Calculated properties

## rhombohedral CoPSe3 in R-3, no. 148, at 2 GPa
rev-vdW-DF2 results
electronic density of states near the Fermi level (within about 0.2 eV): 0.260 states/eV per atom

## tetragonal CaVS3 in P4mm, no. 99, spins ferromagnetic
PBEsol results
computed energy band gap: 0.0 eV

## Pb2NbTiO6 in P4/mmm, +3% uniaxial strain along [110]
LDA results
electronic density of states near the Fermi level (within about 0.2 eV): 0.258 states/eV per atom
highest spin moment of any atom: 0.000 μB

## trigonal Na2VF6 in P-3m1, no. 164
BLYP results
electronic density of states near the Fermi level (within about 0.2 eV): 0.678 states/eV per atom
spin polarisation of the electronic states near the Fermi level: 100 %
highest spin moment of any atom: 0.786 μB

## rocksalt barium selenide
PET-OMat-S+D3(BJ) (machine-learned potential) results
polycrystalline shear modulus in the Voigt-Reuss-Hill approximation: 21.80 GPa
Hill Young's modulus E_H: 55.00 GPa
elastic stiffness constant C11: 90.79 GPa
elastic stiffness constant C12: 12.19 GPa
elastic stiffness constant C44: 14.37 GPa
ν (Hill average): 0.261

## orthorhombic K2SnAs2 in Ibam, no. 72
r2SCAN results
hole eff. mass (directional harmonic avg.): 1.388 m₀

## tetragonal NaLaTa2O6 in P4/mmm, no. 123, +2% biaxial strain in the (110) plane
PET-OMAD-S (machine-learned potential) results
V/N: 13 A^3/atom

## TaNb3CB3 in R3m
PBEsol results
electronic density of states near the Fermi level (within about 0.2 eV): 0.287 states/eV per atom

## In4PAs2Sb in Cm
PBEsol results
remark: doubtful
polycrystalline shear modulus in the Voigt-Reuss-Hill approximation: 25.26 GPa
Hill Young's modulus E_H: 65.53 GPa
ν (Hill average): 0.297
hardness (Vickers, empirical estimate): 3.815 GPa
isotropic aggregate V_P: 4.003 km s⁻¹
transverse wave speed c_T in a polycrystalline solid: 2.152 km s⁻¹

## In4SeS3 in P-3m1, +2% biaxial strain in the (0001) plane
r2SCAN+D3(BJ) results
computed energy band gap: 0.8 eV

## cubic TlBi in Pm-3m, no. 221, at 1 GPa
PBEsol results
length of lattice vector a: 3.859 Å
mass per unit volume: 11.95 g cm⁻³
⟨d_NN⟩: 3.342 Å
shortest center-to-vertex distance in the Bi coordination polyhedron: 3.342 Å
longest center-to-vertex distance in the Bi coordination polyhedron: 3.342 Å
volume strain ε_V: -2.015 %
experimental value: TlBi (CsCl type, Pm-3m) at ambient pressure: a = 3.98 Å

## SnSc2Te4, two-dimensional crystal
LDA results
hole eff. mass (directional harmonic avg.): 0.355 m₀

## orthorhombic ordered Mg0.6Cd0.4O in Immm, no. 71, +2% biaxial strain in the (001) plane
PBE0+D3(BJ) results
remark: doubtful: the step to a band edge, which was taken from another method's bands, may not hold here
computed energy band gap: 3.5 eV

## bismuth(III) telluride (Bi2Te3), two-dimensional crystal, +1% biaxial strain in its plane
PW91 results
wavenumber of the lowest-lying optical phonon at the Brillouin zone centre (negative if imaginary): 34.40 cm⁻¹

## monoclinic HfTiV2O8 in P2, no. 3
r2SCAN results
remark: doubtful: it includes the strain energy of another functional's geometry
formation energy from the elements: -3.1 eV/atom

## trigonal CdZn5S5Se in P3m1, no. 156, +2% biaxial strain in the (11-20) plane
PBE results
strain perpendicular to the (11-20) plane: -1.530 %

## rhombohedral Na2TaNbO6 in R3, no. 146, +2% biaxial strain in the (0001) plane
LDA results
E_strain: 8.967 meV per atom
avg. in-plane stress (+ = tension): 5.948 GPa

## orthorhombic MgSnO2 in Imma, no. 74, -1.2% uniaxial strain along [010]
PBE+D3(BJ) results
E_strain: 1.629 meV per atom
σ (uniaxial, tension positive): -2.604 GPa

## rhombohedral CaCu2ZrSn2 in R3m, no. 160
PBE results
electronic density of states near the Fermi level (within about 0.2 eV): 0.206 states/eV per atom

## tetragonal ordered AlP0.5As0.5 in P-4m2, no. 115, +1.8% shear strain between [100] and [001]
LDA results
E_strain: 1.268 meV per atom
shear stress τ: 1.069 GPa

## orthorhombic PbMnCl6 in Pmma, no. 51
LDA results
remark: doubtful: it includes the strain energy of another functional's geometry
formation energy from the elements: -0.8 eV/atom

## trigonal MgNi3Si2O8 in P-3m1, no. 164
PBE+U results
highest spin moment of any atom: 1.770 μB

## hexagonal Cs6AuCuO2 in P-6m2, no. 187
MACE-MPA-0 (machine-learned potential) results
formation energy from the elements: -0.6 eV/atom

## SnSi2O6 in C2
PBE results
computed direct band gap: 3.443 eV